{"compound": "initially clean, unterminated 4H-SiC(11-20) after adsorbing 11.2 nm⁻² of Cl", "system": "1.07 nm² cell", "method": "r2SCAN+rVV10", "remark": "a rebuilt layer, which a real surface needn't reach; from a provisional projection", "initial-state average ICOHP of the back bonds to C left unbroken, for surface Si that gains 1 added Cl neighbors [eV]": -7.95, "final-state average ICOHP of the unbroken back bonds to C of surface Si atoms having 1 added Cl neighbors [eV]": -7.52}